Calculated properties

La4Ni2Pd5 [P2/m] / DFT-r2SCAN / Bader volume averaged over La sites 21.3 Å3 / Bader volume averaged over Ni sites 17.8 Å3 / Bader volume averaged over Pd sites 23.1 Å3
Cr2(PO4)(P2O7) [C2/c] / r²SCAN+U / Bader volume averaged over Cr sites 7.3 Å3 / Bader volume averaged over P sites 2.8 Å3 / Bader volume averaged over O sites 14.6 Å3
WAs2 [Cmc21] / DFT-r2SCAN / Bader volume averaged over W sites 15.3 Å3 / Bader volume averaged over As sites 18.0 Å3
La2YIr4Ge3 [P-4m2] / DFT-r2SCAN / Bader volume averaged over La sites 20.8 Å3 / Bader volume averaged over Y sites 14.4 Å3 / Bader volume averaged over Ir sites 23.5 Å3 / Bader volume averaged over Ge sites 16.5 Å3
HfTa5Mn6 [Cmmm] / DFT-r2SCAN / Bader volume averaged over Hf sites 12.9 Å3 / Bader volume averaged over Ta sites 14.8 Å3 / Bader volume averaged over Mn sites 14.1 Å3
BaRu2Sb2 [I4/mmm] / r²SCAN+rVV10 / Bader volume averaged over Ba sites 26.4 Å3 / Bader volume averaged over Ru sites 20.9 Å3 / Bader volume averaged over Sb sites 26.0 Å3
Fe4Rh3Pt [Pmma] / DFT-r2SCAN / Bader volume averaged over Fe sites 10.2 Å3 / Bader volume averaged over Rh sites 16.4 Å3 / Bader volume averaged over Pt sites 18.6 Å3
NaBi(IO3)4 [Cc] / r²SCAN+rVV10 / Bader volume averaged over Na sites 8.7 Å3 / Bader volume averaged over Bi sites 16.6 Å3 / Bader volume averaged over I sites 16.5 Å3 / Bader volume averaged over O sites 15.3 Å3
Cs2CdH4 [Pnma] / DFT-r2SCAN / Bader volume averaged over Cs sites 40.2 Å3 / Bader volume averaged over Cd sites 24.6 Å3 / Bader volume averaged over H sites 14.9 Å3
LiLa2MoO6 [P21/c] / r²SCAN+U / Bader volume averaged over Li sites 3.0 Å3 / Bader volume averaged over La sites 17.8 Å3 / Bader volume averaged over Mo sites 9.0 Å3 / Bader volume averaged over O sites 13.1 Å3
KCu6P2 [P4/mmm] / DFT-r2SCAN / Bader volume averaged over K sites 20.9 Å3 / Bader volume averaged over Cu sites 12.8 Å3 / Bader volume averaged over P sites 24.7 Å3
Hf3VPd12 [P4/mmm] / DFT-r2SCAN / Bader volume averaged over Hf sites 12.4 Å3 / Bader volume averaged over V sites 10.7 Å3 / Bader volume averaged over Pd sites 16.7 Å3